## GaSb [R-3m], (10-11) surface, 11.1 Å film
DFT (LDA) results
density of states within about 0.2 eV of the Fermi level: 0.442 states/eV per atom

## L10 NiCu [P4/mmm], Ag substituting for Ni, 1 in 16
DFT-PBEsol results
density of states within about 0.4 eV of the Fermi level: 1.449 states/eV per atom

## intermetallic Ag5Cu3 [I4mm]
DFT-PBEsol results
volume: 15 Å³ per atom

## silver manganese fluoride Ag3MnF7, (010)-oriented film, roughly 11 angstroms thick, using the ordered phase's crystallographic axes, outermost silver atoms replaced by sodium
vdW-DF2 results
theoretical band gap: 1.0 eV

## Y3Rh2Sn [P4/mmm]
vdW-DF-cx results
density of states within about 0.2 eV of the Fermi level: 0.521 states/eV per atom

## uranium arsenide UAs2 [P4/nmm], (100)-oriented surface, 3.9 Å slab
DFT (LDA) results
largest spin moment on one atom: 0.000 μB

## strontium calcium oxide Sr2CaO3 [P-3m1], (10-10)-oriented surface, 9.2 Å slab
r2SCAN+D4 results
surface energy: 1.8 J/m²

## intermetallic IrCoGa2 [Fm-3m], Fe incorporated on the Ir sublattice, substitution level 1/8
PBEsol+DMFT results
largest lasting moment of a d shell in the paramagnet: 0.452 μB
largest instantaneous moment of a d shell: 1.730 μB

## tin selenide SnSe5 [C2/m], nanosheet, 2-layer
HSE06+D3 results
theoretical smallest direct gap: 1.531 eV

## zirconium tantalum molybdenum sulfide ZrTaMo2S8 [P-6m2], neutral S-site vacancy (site 3 of 4), supercell of 36 atoms
DFT-HSE06 results
remark: doubtful: the cells may differ in a second way, such as a distortion that only some of them made, so their differences needn't come from the stated change
density of states within about 0.4 eV of the Fermi level: 0.221 states/eV per atom

## intermetallic CaNiGa4 (001) surface [Pmma], 6.8 Å slab
DFT-HSE06 results
theoretical band gap: 0.0 eV

## Fe2Ga [P21/m]
DFT-HSE06 results
magnetic moment: 1.8 μB per atom

## lanthanum palladium manganese germanide LaPdMnGe2 [I-4m2], neutral Mn-site vacancy, 25-atom supercell, elemental reference states
DFT-PBEsol results
formation energy: 0.5 eV

## La2Ni2Au [Cmmm]
r2SCAN+rVV10 results
formation energy: -0.5 eV per atom

## intermetallic BaPdSn3, (100)-oriented film, thickness ≈ 10 Å, Ni substituted for the outermost Pd
BLYP results
remark: doubtful
density of states within about 0.2 eV of the Fermi level: 0.544 states/eV per atom

## SrAlSi2 [P-3m1], neutral Al vacancy, 32-atom cell
DFT-PBEsol results
density of states within about 0.4 eV of the Fermi level: 0.340 states/eV per atom

## ScAlNb2O8 [Cm], Se substituting for O (site 5 of 8), 1 in 32
DFT-HSE06 results
theoretical widest gap near the Fermi level: 2.738 eV
theoretical gap between filled and empty levels: 2.738 eV

## ZrSiO4 [I41/amd], Ru substituting for Si, 1 in 8
DFT-r2SCAN results
net spin moment of the cell: 2 μB

## tantalum tungsten selenide Ta4WSe10 [Cm]
MS-B86bl results
density of states within about 0.4 eV of the Fermi level: 0.444 states/eV per atom

## ordered Ba0.5Sr0.5, (001)-oriented film, thickness ≈ 10 Å, La substituted for the outermost Sr
DFT-r2SCAN results
work function: 2.3 eV

## titanium aluminum phosphide Ti6Al2P [P-62m], neutral Ti-site vacancy (14-fold site), supercell of 54 atoms
DFT-r2SCAN results
largest shift of a host atom: 0.131 Å

## anatase TiO2 [I41/amd], K incorporated on the Ti sublattice, substitution level 1/10
DFT-PBEsol results
mean distance from the doped site to its 6 nearest neighbours: 2.564 Å
change in volume per atom: 10.61 %

## Hf2TaCo4Ge2Si2 [Imm2]
PET-OMat-S (machine-learned potential) results
formation energy: -0.7 eV per atom

## AcLaTl2TeSe3 [Pm]
DFT-PBEsol results
remark: doubtful
electron effective mass: 1.22 electron masses

## KMnCO3F [P-6c2], neutral K vacancy, 42-atom cell
DFT-HSE06 results
remark: not the ground state
theoretical widest gap near the Fermi level: 4.366 eV
theoretical gap between filled and empty levels: 0.000 eV
net spin moment of the cell: 29 μB
largest spin moment on one atom: 4.507 μB

## HfZrO [P3m1], neutral Zr-on-Hf antisite, 27-atom cell, from the pure elements
DFT-r2SCAN results
formation energy: 0.0 eV

## 4H-SiC [P63mc]
B1WC results
theoretical widest gap near the Fermi level: 3.213 eV
theoretical gap between filled and empty levels: 3.213 eV
measured: band gap = 3.26 eV (4H, 300 K)

## CaZr4Zn5 [P4/mmm], (110) surface, 4.7 Å film
r2SCAN+SOC results
density of states within about 0.2 eV of the Fermi level: 0.983 states/eV per atom

## zirconium zinc phosphide Zr3ZnP [Cmcm]
GAM results
remark: doubtful: it relaxed to a cell whose proportions differ from the given one's by over 8%
formation energy: -0.4 eV per atom

## intermetallic Co2ZnAl3 (101) surface [P4/mmm], 10.9 Å slab
DFT-PBEsol results
surface energy: 2.1 J/m²

## SrH2PbO2Br2 [Cm], N incorporated on the O sublattice (2-fold site), substitution level 1/16
r2SCAN+rVV10 results
net spin moment of the cell: 1 μB

## Lu2ZrO5 [Cmcm]
r2SCAN+D3(BJ) results
hole mass (harmonic mean over directions): 1.688 m_e